Calculated properties

r2SCAN gives hydrogen at an interstitial site (H_i) in Ni3Sn-type Mg0.75Cd0.25 a binding energy for single-H insertion of -0.22 eV, a volume change on inserting one H atom of 0.0 Å^3 and a change in the cell's net magnetic moment due to a single hydrogen interstitial of 0.00 μB.

r2SCAN predicts that hydrogen at an interstitial site (H_i) in ZnAl2 [P-3m1] has a binding energy for single-H insertion of -0.75 eV, a volume change on inserting one H atom of 3.4 Å^3 and a change in the cell's net magnetic moment due to a single hydrogen interstitial of 0.00 μB.

r2SCAN gives hydrogen at an interstitial site (H_i) in Ti2InN MAX phase a binding energy for single-H insertion of -0.32 eV, a volume change on inserting one H atom of 2.4 Å^3 and a change in the cell's net magnetic moment due to a single hydrogen interstitial of 0.00 μB.

r²SCAN+rVV10 predicts that interstitial H in PrHgSn2 [P4/mmm] (remark: 4f moments left out) has a binding energy for single-H insertion of -0.59 eV, a volume change on inserting one H atom of 5.2 Å^3 and a change in the cell's net magnetic moment due to a single hydrogen interstitial of 0.00 μB.

r2SCAN gives hydrogen at an interstitial site (H_i) in ErIrP [I41md] (remark: 4f moments left out) a binding energy for single-H insertion of 0.20 eV, a volume change on inserting one H atom of 1.5 Å^3 and a change in the cell's net magnetic moment due to a single hydrogen interstitial of 0.00 μB.

r2SCAN gives hydrogen at an interstitial site (H_i) in Ba2Mg16Ga [R3m] a binding energy for single-H insertion of 0.23 eV, a volume change on inserting one H atom of -0.1 Å^3 and a change in the cell's net magnetic moment due to a single hydrogen interstitial of 0.00 μB.

r2SCAN gives hydrogen at an interstitial site (H_i) in Zr6As2O [C2/m] a binding energy for single-H insertion of 0.72 eV, a volume change on inserting one H atom of 0.2 Å^3 and a change in the cell's net magnetic moment due to a single hydrogen interstitial of 0.00 μB.

r2SCAN gives hydrogen at an interstitial site (H_i) in Zr4SiTe2 [I4/mcm] (remark: in a cell of 14 atoms) a binding energy for single-H insertion of 0.07 eV and a volume change on inserting one H atom of 2.6 Å^3.

BEEF-vdW predicts that hydrogen at an interstitial site (H_i) in MgAg5Hg2 [Pbam] (remark: in a cell of 32 atoms) has a binding energy for single-H insertion of -0.79 eV and a volume change on inserting one H atom of 4.9 Å^3.

r2SCAN gives interstitial H in Hf2Ta3Si4 [P41212] a binding energy for single-H insertion of -0.39 eV, a volume change on inserting one H atom of 1.3 Å^3 and a change in the cell's net magnetic moment due to a single hydrogen interstitial of 0.00 μB.

r2SCAN predicts that hydrogen at an interstitial site (H_i) in Tm3Al4 [Immm] (remark: 4f moments left out) has a binding energy for single-H insertion of 0.85 eV, a volume change on inserting one H atom of 1.1 Å^3 and a change in the cell's net magnetic moment due to a single hydrogen interstitial of -1.24 μB.

r2SCAN gives hydrogen at an interstitial site (H_i) in orthorhombic Ni2Si a binding energy for single-H insertion of -0.99 eV, a volume change on inserting one H atom of 2.4 Å^3 and a change in the cell's net magnetic moment due to a single hydrogen interstitial of 0.00 μB.

r2SCAN predicts that hydrogen at an interstitial site (H_i) in TbNiZn [P-62m] (remark: 4f moments left out) has a binding energy for single-H insertion of 0.54 eV, a volume change on inserting one H atom of 3.4 Å^3 and a change in the cell's net magnetic moment due to a single hydrogen interstitial of 0.00 μB.

r2SCAN gives interstitial H in LaZn11 [I41/amd] a binding energy for single-H insertion of -0.65 eV, a volume change on inserting one H atom of 4.3 Å^3 and a change in the cell's net magnetic moment due to a single hydrogen interstitial of 0.00 μB.

r2SCAN predicts that hydrogen at an interstitial site (H_i) in ErCoSi [Pnma] (remark: 4f moments left out) has a binding energy for single-H insertion of 0.20 eV, a volume change on inserting one H atom of 3.7 Å^3 and a change in the cell's net magnetic moment due to a single hydrogen interstitial of 0.10 μB.

r²SCAN+rVV10 predicts that hydrogen at an interstitial site (H_i) in ordered CdTe0.8Se0.2 [P3m1] (remark: may include the filling of a band) has a binding energy for single-H insertion of -1.73 eV.